DFT results

Ca4MnO5 (space group I4/m) | r2SCAN+U | ΔE_f: -3.01 eV per atom